According to r2SCAN+rVV10, Ag6Be2GaMoSn2Te12 in Fmm2 has a V/N of 30.1 A^3/atom.
According to r2SCAN, a Be2CuPt(110) slab in Fm-3m has an E_surf of 1.68 J/m2.